First-principles data

According to HSE, a neutral Ta vacancy (next to 8 Mo and 6 Ta) in Ta3Mo5 (I4mm) (32-atom cell) has an average DOS within approximately ±0.4 eV of the Fermi level of 0.501 states/eV per atom.

At the TM level, a neutral Ta vacancy (9-fold site) in Ta5B2P (Fmmm) (32-atom cell) shows an average DOS within approximately ±0.4 eV of the Fermi level of 0.319 states/eV per atom.

At the HISS level, a neutral missing Mo atom (V_Mo) in Ta₂MoN₃ (P6̄2m, no. 189) (cell size N_atoms = 36) shows an average DOS within approximately ±0.4 eV of the Fermi level of 0.185 states/eV per atom.

At the r²SCAN level, the neutral Pd self-interstitial (Pdᵢ) in PdAu₁₂Ag₃ (P4/mmm, no. 123) (cell size N_atoms = 32) shows an average DOS within approximately ±0.4 eV of the Fermi level of 0.279 states/eV per atom.

At the r²SCAN level, a neutral missing Si atom (V_Si) (5-fold site) in MgLa₂Rh₄Si₃ (P4̄m2, no. 115) (cell size N_atoms = 30) shows an average DOS within approximately ±0.4 eV of the Fermi level of 0.512 states/eV per atom.

At the TM level, La₃GaC (C2/m, no. 12) shows an average DOS within approximately ±0.4 eV of the Fermi level of 0.853 states/eV per atom.

At the r²SCAN level, a neutral missing O atom (V_O) (site 2 of 4) in Ba₄Nb₃O₁₀ (I4/mmm, no. 139) (cell size N_atoms = 34) shows an average DOS within approximately ±0.4 eV of the Fermi level of 0.326 states/eV per atom.

According to BLYP, Mn replacing Mo (Mn_Mo) in V₂MoCr (Fm3̄m, no. 225) (on 1 of 8 sublattice sites) has an average DOS within approximately ±0.4 eV of the Fermi level of 0.899 states/eV per atom.

According to vdW-DF-C09, Ga substituting for Zn in Sc3Cu2Zn3 (P-62m) (1 in 9) has an average DOS within approximately ±0.4 eV of the Fermi level of 0.792 states/eV per atom.

At the r²SCAN level, a neutral missing Hf atom (V_Hf) (site 3 of 3) in Hf₅Ti₂C₇ (P1̄, no. 2) (cell size N_atoms = 42) shows an average DOS within approximately ±0.4 eV of the Fermi level of 0.237 states/eV per atom.

At the r²SCAN level, ZnPbSe2 (P4/mmm) shows an average DOS within approximately ±0.4 eV of the Fermi level of 0.200 states/eV per atom, a Voigt–Reuss–Hill shear modulus of 28.69 GPa, a Young's modulus (Voigt–Reuss–Hill average) of 73.77 GPa, an enthalpy of mixing ΔH_mix from the Fm3̄m end members PbSe and ZnSe of 182.2 meV atom⁻¹, a Hill-averaged Poisson ratio of 0.286 and a polycrystalline longitudinal sound velocity of 3.626 km/s.

According to AM05, W₄Al₃InO₁₆ (P1̄, no. 2) has an average DOS within approximately ±0.4 eV of the Fermi level of 0.442 states/eV per atom.

According to r²SCAN, W replacing Ti (W_Ti) (next to 8 Ga and 4 Ti) in Ti₃Ga₅ (Pmmm, no. 47) (on 1 of 12 sublattice sites) has an average DOS within approximately ±0.4 eV of the Fermi level of 0.421 states/eV per atom.

At the GGA-PBEsol level, a neutral missing Sb atom (V_Sb) (next to 4 Al) in In₃Al₅P₆Sb₂ (Cm, no. 8) (cell size N_atoms = 48) (remark: doubtful: it relaxed to a cell whose proportions differ from the given one's by over 8%) shows an average DOS within approximately ±0.4 eV of the Fermi level of 0.090 states/eV per atom.

At the rev-vdW-DF2 level, Ta₃V₂CN₄ (P6̄m2, no. 187) shows an average DOS within approximately ±0.4 eV of the Fermi level of 0.409 states/eV per atom.

At the WC level, Ba2MgAu4Zn3 (P-4m2) shows an average DOS within approximately ±0.4 eV of the Fermi level of 0.496 states/eV per atom.

According to GGA-PBEsol, a neutral C-on-N antisite in Sc4CN (P2/m) (24-atom cell) has an average DOS within approximately ±0.4 eV of the Fermi level of 0.816 states/eV per atom.

According to rev-vdW-DF2, La₂Ni₄InGa₃ (P4̄m2, no. 115) has an average DOS within approximately ±0.4 eV of the Fermi level of 0.759 states/eV per atom.

At the r²SCAN+SOC level, a neutral missing Au atom (V_Au) in Pd₄AuAl (C2/m, no. 12) (cell size N_atoms = 36) shows an average DOS within approximately ±0.4 eV of the Fermi level of 0.544 states/eV per atom.

At the HSE level, K replacing Sr (K_Sr) (next to 12 Al, 3 Ca and 1 Sr) in Sr₃CaAl₈ (R3m, no. 160) (on 1 of 12 sublattice sites) shows an average DOS within approximately ±0.4 eV of the Fermi level of 0.456 states/eV per atom.

According to r²SCAN+SOC, neutral H in an interstitial position (Hᵢ) in Hf₄NbC₂N₃ (I4mm, no. 107) (cell size N_atoms = 50) has an average DOS within approximately ±0.4 eV of the Fermi level of 0.276 states/eV per atom.

According to HSE03, a neutral Pt-on-Te antisite (Pt_Te) in Pt₂S₂SeTe (P2/m, no. 10) (cell size N_atoms = 24) has an average DOS within approximately ±0.4 eV of the Fermi level of 0.073 states/eV per atom.

At the GGA-PBEsol level, Nb replacing Al (Nb_Al) (site 3 of 5) in TiAl₃ (I4/mmm, no. 139) (doped with 8.33% niobium) shows an average DOS within approximately ±0.4 eV of the Fermi level of 0.436 states/eV per atom.

At the HSE level, N replacing B (N_B) (next to 6 B) in rhombohedral B₁₃C₂ (doped with 1.92% nitrogen) (remark: doubtful: the cell isn't fully relaxed) shows an average DOS within approximately ±0.4 eV of the Fermi level of 0.102 states/eV per atom.